DFT results

- Ga2ZnMg3 (space group Cmmm): r²SCAN unscreened plasma energy of free electrons 9.03 eV, least unscreened plasma energy over polarisations 8.92 eV, lowest plasmon 12.89 eV, plasmonic quality −ε1/ε2 at 633 nm 1.0, sunlight absorbed by an opaque piece 17 %, daylight through a 10 nm film 17 %
- Al2CdAu5 (space group Immm): r²SCAN unscreened plasma energy of free electrons 6.86 eV, least unscreened plasma energy over polarisations 6.35 eV, plasmonic quality −ε1/ε2 at 633 nm 1.4, sunlight absorbed by an opaque piece 25 %, daylight through a 10 nm film 30 %, width of hyperbolic range 0.00 eV
- InAgPdNi (space group F-43m): r²SCAN unscreened plasma energy of free electrons 6.56 eV, lowest plasmon 10.82 eV, plasmonic quality −ε1/ε2 at 633 nm 0.50, sunlight absorbed by an opaque piece 34 %, daylight through a 10 nm film 30 %, mean interband ε2 from 800 to 2500 nm 14
- Hf5Sb (space group C2/m): r²SCAN unscreened plasma energy of free electrons 2.82 eV, least unscreened plasma energy over polarisations 2.60 eV, lowest plasmon 17.13 eV, sunlight absorbed by an opaque piece 44 %, daylight through a 10 nm film 25 %, width of hyperbolic range 0.00 eV
- CaNi2Ge2 (space group I4/mmm): r²SCAN unscreened plasma energy of free electrons 5.34 eV, lowest plasmon 16.06 eV, plasmonic quality −ε1/ε2 at 633 nm 0.20, sunlight absorbed by an opaque piece 41 %, daylight through a 10 nm film 45 %, width of hyperbolic range 0.00 eV
- Zn2AgMn (space group P4/mmm): r²SCAN unscreened plasma energy of free electrons 5.92 eV, lowest plasmon 11.64 eV, plasmonic quality −ε1/ε2 at 633 nm 0.96, sunlight absorbed by an opaque piece 29 %, daylight through a 10 nm film 33 %, width of hyperbolic range 0.00 eV
- BaCuMg2S4 (space group Cmcm): r²SCAN unscreened plasma energy of free electrons 1.75 eV, least unscreened plasma energy over polarisations 0.82 eV, lowest plasmon 14.32 eV, sunlight absorbed by an opaque piece 79 %, daylight through a 10 nm film 89 %, width of hyperbolic range 0.06 eV
- SnAg2Sr3 (space group Cmmm): r²SCAN unscreened plasma energy of free electrons 3.75 eV, least unscreened plasma energy over polarisations 2.79 eV, lowest plasmon 7.01 eV, plasmonic quality −ε1/ε2 at 633 nm 0.51, sunlight absorbed by an opaque piece 41 %, daylight through a 10 nm film 44 %
- SrMg4In15 (space group P4/mmm): r²SCAN unscreened plasma energy of free electrons 6.75 eV, least unscreened plasma energy over polarisations 5.85 eV, lowest plasmon 11.29 eV, plasmonic quality −ε1/ε2 at 633 nm 2.4, sunlight absorbed by an opaque piece 12 %, daylight through a 10 nm film 17 %
- ZnZrHf2N (space group Cmcm): r²SCAN unscreened plasma energy of free electrons 3.77 eV, least unscreened plasma energy over polarisations 2.55 eV, lowest plasmon 16.60 eV, sunlight absorbed by an opaque piece 48 %, daylight through a 10 nm film 26 %, width of hyperbolic range 0.00 eV
- Ta2Ba3N5F2 (space group I4/mmm): r²SCAN unscreened plasma energy of free electrons 2.15 eV, least unscreened plasma energy over polarisations 0.05 eV, lowest plasmon 13.09 eV, interband onset 0.88 eV, sunlight absorbed by an opaque piece 76 %, daylight through a 10 nm film 66 %
- Os3MgB4 (space group Cmcm): r²SCAN unscreened plasma energy of free electrons 3.54 eV, least unscreened plasma energy over polarisations 1.92 eV, sunlight absorbed by an opaque piece 55 %, daylight through a 10 nm film 32 %, width of hyperbolic range 0.37 eV, mean interband ε2 from 800 to 2500 nm 14